Within DFT (PBEsol), monoclinic SnZnGe₂O₆(010) surface (#15) (thickness t = 10.2 Å) is found to have an ionization energy of 6.17 eV.
tetragonal BaGaAl(100) surface (#129) (thickness t = 11.1 Å) was studied in DFT (r2SCAN), where its γ_surf equals 0.73 J/m².
rhombohedral La₃LuO₆ (#148) was studied in hybrid DFT (HSE06), where its computed widest DOS gap near the Fermi level EF equals 5.333 eV and its computed HOMO-LUMO gap equals 5.333 eV.
Within SOGGA, tetragonal Mn₂AlSi(100) surface (#139) (thickness t = 7.5 Å) (remark: doubtful: it includes the strain energy of another functional's geometry) is found to have a γ_surf of 2.22 J/m².
hexagonal ordered Ba₀.₅Ca₀.₅S(112̄0) surface (#194) (thickness t = 4.2 Å) was studied in r2SCAN+rVV10+SOC, where its EA equals 1.42 eV.
TiNiCu4Al2 (Pmmm) (under +1% of biaxial strain in the (010) plane ({100} on the underlying tetragonal axes)) was studied in MS-B86bl, where its density of states within about 0.4 eV of the Fermi energy equals 0.553 states/eV per atom.
tetragonal Pt₃Ag₂(001) surface (#139) (thickness t = 10.1 Å) was studied in DFT (PBEsol), where its E_vac − EF equals 4.55 eV.
hexagonal HfCuZn (#187) was studied in DFT-LDA (remark: doubtful: it includes the strain energy of another functional's geometry), where its ΔEf equals -0.19 eV/atom.
Ta substituting for Ti (site 5 of 5) in Ti7VSi8 (Pmmm) (1 in 14) was studied in DFT (r2SCAN), where its substitution energy E_sub equals 0.71 eV.
Within DFT (PBEsol), orthorhombic Zn₂CdS₂Se (#36) is found to have a ΔEf of -0.71 eV/atom.
Within PET-MAD-S 1.6 (machine-learned potential), the (10-10) surface of Rh2Pt7 (P-31m) (8.2 Å film) is found to have a γ_surf of 2.21 J/m².
Within DFT-LDA, a (110) film of CaPdBi (about 7 Å thick) is found to have an E_vac − EF of 3.88 eV.
triclinic ordered Si₀.₃₇₅Ge₀.₆₂₅O₂ (#1) was studied in SevenNet-l3i5+D3(BJ) (machine-learned potential), where its ΔEf equals -2.06 eV/atom.
Within hybrid DFT (HSE06), monoclinic Al₂Ga₃NP₄ (#5) is found to have an E_mix (ref. Al₅NP₄ and Ga₅NP₄, both I4̄) of -14.54 meV/atom.
Within SevenNet-l3i5 (machine-learned potential), hexagonal Mg₃Rh₂NiIn₃ (#189) is found to have a Voigt–Reuss–Hill shear modulus of 20.73 GPa, an isotropic Young's modulus in the Voigt–Reuss–Hill (VRH) scheme of 57.81 GPa, an elastic constant C11 of 143.1 GPa, an elastic constant C12 of 103.1 GPa, an elastic constant C13 of 77.43 GPa and an elastic constant C33 of 84.91 GPa.
monoclinic Ag₂CdSnS₃Se (#8) was studied in DFT (r2SCAN), where its me* equals 0.10 m_e.